## cubic TiN (space group Fm3̄m, No. 225), Mn diffusing by the vacancy mechanism, substituting for N, as a complex with a vacant N site
r2SCAN results
Bader atomic charge of manganese in the transition-state configuration: -0.85 e
magnetic moment of Mn at the transition state: 0.0 μB
transition-state relaxation volume: 14.6 Å3
shortest Mn-N interatomic distance at the saddle point: 1.86 Å
shortest Mn-Ti interatomic distance at the saddle point: 2.17 Å

## one manganese atom on free-standing monolayer 1H-TaS₂ with oxygen in place of one sulfur of the upper face, landing site when arriving from above
rev-vdW-DF2 results
net Bader charge of Mn: 1.00 e
nearest-neighbour Mn–O distance: 1.93 Å
nearest-neighbour Mn–S distance: 2.25 Å
nearest-neighbour Mn–Ta distance: 2.82 Å

## orthorhombic TiSi₂ (space group Fddd, No. 70), diffusion of interstitial Mn, a is the shortest and c the longest lattice vector
r2SCAN results
Bader atomic charge of manganese in the transition-state configuration: -0.20 e
magnetic moment of Mn at the transition state: 2.26 μB
transition-state relaxation volume: 18.7 Å3
shortest Mn-Si interatomic distance at the saddle point: 2.22 Å
shortest Mn-Ti interatomic distance at the saddle point: 2.45 Å

## one Mn atom on suspended single-layer 1H-WSe₂ with two adjacent Se2 double vacancies, each an empty column, at its adsorption site
r2SCAN+rVV10 results
net Bader charge of Mn: 0.54 e
site-projected moment of Mn (Hirshfeld scheme): 3.78 μB
total magnetic moment: 3 μB
nearest-neighbour Mn–W distance: 2.56 Å
nearest-neighbour Mn–Se distance: 2.70 Å